Computed values

formula	case	theory	remark	Si 2p BE shift vs. the same atom without the defect [eV]
(001)-oriented monoclinic HfO₂ on amorphous SiO₂	Si atom (bonded to 3 O at 1.64 to 1.69 Å and 1 N at 1.67 Å; bonded to the added N; 0.6 Å into the amorphous SiO2 from the interface) at an O vacancy with added N (charge -1; 0.3 Å into the monoclinic HfO2 from the interface) in a stack	HSE06 ΔSCF	atoms' shifts narrowly missed their lab check; one small model of the interface; the frozen core made Si's shifts 12% too large in test molecules	-1.25